DFT results

Task: estimate the r²SCAN result for diffusion of the pair of substitutional S and a vacancy on Al sites along the Σ5 (310)[001] symmetric tilt grain boundary in θ-CuAl2 (remark: not checked against measurements).
Answer: E_segr vs the same defect in bulk CuAl2 (<0 = bound) -1.62 eV

Task: estimate the RPBE result for diffusion of the Al vacancy along the coincidence interface of Al-terminated θ-CuAl2(001) with N-terminated WC-type TaN(0001) (surface cell ratio 3:15, misorientation 15°, ε1 = 0.1% and ε2 = -3.7% in TaN) (remark: the same calculation in r2SCAN missed its lab check; an idealized interface).
Answer: E_segr vs the same defect in bulk CuAl2 (<0 = bound) -1.11 eV